DFT results

| compound | symmetry | system | theory | result |
|---|---|---|---|---|
| Ca3SiO | Imma | -2.4% uniaxial strain along [010] | r²SCAN | longest distance from Ca to its first shell of neighbours 2.367 Å; mean transverse strain 0.454 % |
| Ca2CuO3 | Immm | -1% biaxial strain in the (100) plane | r²SCAN | longest distance from Ca to its first shell of neighbours 2.488 Å; strain normal to the (100) plane 0.486 % |